DFT results

| Formula | System | Theory | Remark | Result |
|---|---|---|---|---|
| bare tetragonal SrTiO3(001), SrO-ended | ordered monolayer of the carboxylic acid C9H18O2 (R-COOH → RCOO* + H*, R = octyl, H* on a surface anion) | BEEF-vdW on rev-vdW-DF2 geometries | not checked against measurements; a small difference, which magnifies errors | differential reaction energy per molecule from 3.30 to 4.95 molecules/nm² (negative = favorable) -1.6 eV |
| clean (10-10) facet of GaN | ordered monolayer of the phosphonic acid C11H25O3P (R-PO(OH)2 → RPO3H* + H*, R = undecyl, H* on a surface anion) | r²SCAN+rVV10 on rev-vdW-DF2 geometries | not checked against measurements; a small difference, which magnifies errors; at one density or more, protons moved, so the layer isn't quite the equation's product | differential reaction energy per molecule from 2.43 to 3.04 molecules/nm² (negative = favorable) -6.7 eV; differential reaction energy per molecule from 3.04 to 4.06 molecules/nm² (negative = favorable) -2.7 eV |
| bare Ta(110) substrate | ordered monolayer of the sulfonic acid C12H26O3S (R-SO3H → RSO3* + ½ H2, R = dodecyl) | rev-vdW-DF2 | not checked against measurements; a small difference, which magnifies errors | differential reaction energy per molecule from 3.72 to 4.35 molecules/nm² (negative = favorable) -2.9 eV; differential reaction energy per molecule from 4.35 to 5.21 molecules/nm² (negative = favorable) -3.0 eV |
| bare β-Ga<sub>2</sub>O<sub>3</sub>(010) | ordered monolayer of the thiol C18H38S (R-SH → RS* + H*, R = octadecyl, H* on a surface anion) | BEEF-vdW on rev-vdW-DF2 geometries | not checked against measurements; the uncoated surface has a lower, rebuilt form; a small difference, which magnifies errors | differential reaction energy per molecule from 2.91 to 4.37 molecules/nm² (negative = favorable) -2.0 eV |
| clean (110) facet of RuAl | ordered monolayer of the alkyne C14H26 (R-C≡CH → RCC* + ½ H2, R = dodecyl) | r²SCAN+rVV10 on rev-vdW-DF2 geometries | not checked against measurements; r2SCAN+rVV10's magnetism here may be an artefact; a small difference, which magnifies errors | differential reaction energy per molecule from 3.19 to 3.99 molecules/nm² (negative = favorable) -3.9 eV; differential reaction energy per molecule from 3.99 to 5.32 molecules/nm² (negative = favorable) -2.3 eV |
| bare Cu(100) | ordered monolayer of the phosphonic acid C11H26NO3P (R-PO(OH)2 → RPO3H* + ½ H2, R = 11-aminoundecyl) | BEEF-vdW on rev-vdW-DF2 geometries | not checked against measurements; a small difference, which magnifies errors | differential reaction energy per molecule from 3.94 to 4.51 molecules/nm² (negative = favorable) -2.6 eV |
| bare Ti(0001) substrate | ordered monolayer of the phosphonic acid C18H39O3P (R-PO(OH)2 → RPO3H* + ½ H2, R = octadecyl) | r²SCAN+rVV10 on rev-vdW-DF2 geometries | not checked against measurements; r2SCAN+rVV10's magnetism here may be an artefact; a small difference, which magnifies errors; at one density or more, a packing that reacted further is lower, so the layer may not last; at one density or more, without spin, though the layer may be magnetic; at one density or more, a packing with broken molecules is lower, so the layer may not last | differential reaction energy per molecule from 3.37 to 3.85 molecules/nm² (negative = favorable) -3.6 eV |
| bare Rh(111) substrate | ordered monolayer of the phosphonic acid C6H6F9O3P (R-PO(OH)2 → RPO3H* + ½ H2, R = 1H,1H,2H,2H-perfluorohexyl) | rev-vdW-DF2 | not checked against measurements; a small difference, which magnifies errors | differential reaction energy per molecule from 2.30 to 2.68 molecules/nm² (negative = favorable) -2.8 eV; differential reaction energy per molecule from 2.68 to 3.22 molecules/nm² (negative = favorable) -2.3 eV |
| bare NiAl(110) | ordered monolayer of the carboxylic acid C11H5F17O2 (R-COOH → RCOO* + ½ H2, R = 1H,1H,2H,2H-perfluorodecyl) | optB88-vdW on rev-vdW-DF2 geometries | not checked against measurements; a small difference, which magnifies errors | differential reaction energy per molecule from 2.47 to 2.89 molecules/nm² (negative = favorable) -3.6 eV; differential reaction energy per molecule from 2.89 to 3.46 molecules/nm² (negative = favorable) -2.8 eV |
| bare tetragonal W2N(001), of the β-Mo2N type | ordered monolayer of the carboxylic acid C9H18O2 (R-COOH → RCOO* + ½ H2, R = octyl) | BEEF-vdW on rev-vdW-DF2 geometries | not checked against measurements; the uncoated surface has a lower, rebuilt form; a small difference, which magnifies errors | differential reaction energy per molecule from 3.64 to 5.46 molecules/nm² (negative = favorable) -2.7 eV |
| clean (001) surface of monoclinic HfO<sub>2</sub> | ordered monolayer of the carboxylic acid C13H23F3O2 (R-COOH → RCOO* + H*, R = 12,12,12-trifluorododecyl, H* on a surface anion) | BEEF-vdW on rev-vdW-DF2 geometries | not checked against measurements; the surface may rebuild to a lower form; a small difference, which magnifies errors; at one density or more, includes a rearrangement of the surface | differential reaction energy per molecule from 2.53 to 3.79 molecules/nm² (negative = favorable) -2.1 eV |
| Si(110) surface whose outermost atoms are each bonded to one terminal H | ordered monolayer of the alkene C20H40 (Si-H* + R-CH=CH2 → Si-CH2CH2R*, R = octadecyl) | rev-vdW-DF2 | not checked against measurements; a small difference, which magnifies errors | differential reaction energy per molecule from 3.19 to 4.79 molecules/nm² (negative = favorable) -2.8 eV |